First-principles data

When trigonal Ba1 La2 Te3 (P3̄m1, no. 164) is calculated with r2SCAN meta-GGA, the unscreened plasma frequency is 2.7 eV, the rms Fermi velocity is 0.45 ×10⁶ m/s, the spin-summed density of states at the Fermi energy is 0.51 per eV per atom, the electron-phonon coupling parameter λ_ep is 0.31, the electron-phonon coupling parameter for transport is 0.36 and the phonon energy at which the cumulative transport electron-phonon coupling reaches half its total is 9.3 meV.
We ran r2SCAN with spin–orbit coupling on electrons in the conduction band of cubic NaClO₃ (remark: The electrons are so heavy that they may hop rather than move in bands, which the calculation assumes) and found that its (S²σ/τ)_max at T = 300 K is 13 ×10¹⁰ W/(m K² s), its (S²σ/τ)_max at T = 600 K is 13 ×10¹⁰ W/(m K² s) and its (S²σ/τ)_max at T = 900 K is 13 ×10¹⁰ W/(m K² s).